transition-state theory on optB88-vdW//r2SCAN+rVV10 (no better than guessing on published processes) predicts that the initial uptake of tricarbonyl(cycloheptatriene)molybdenum with no inhibitor on clean TiN(100) versus amorphous Al2O3 with a surface OH density of 7.2 per nm² (P_prec = 10 Pa) (remark: r2SCAN+rVV10 missed its lab check on sticking probabilities; first steps on ideal surfaces, not a film's selectivity; one patch of a glass that a learned potential made; the slab has a lower form; this approach missed its lab check on selectivity; uptake on TiN(100) may be too high) has a log₁₀ of the uptake selectivity ratio, TiN(100) over Al2O3, at 150 °C of 9.0, a log₁₀ of the uptake selectivity ratio, TiN(100) over Al2O3, at 250 °C of 8.4 and a log₁₀ of the uptake selectivity ratio, TiN(100) over Al2O3, at 350 °C of 7.3.